We ran PBEsol on CGeSi6 (R3m) and found that its density of states within about 0.2 eV of the Fermi level is 0.065 states/eV per atom.
We ran r2SCAN on Mg2Y (I4/mmm) and found that its density of states within about 0.2 eV of the Fermi level is 0.805 states/eV per atom, its mean Fermi velocity is 4.721 10⁵ m/s, its shear modulus (Hill average) is 22.26 GPa, its Young's modulus (Hill average) is 56.67 GPa, its elastic constant C11 is 62.46 GPa and its elastic constant C12 is 21.74 GPa.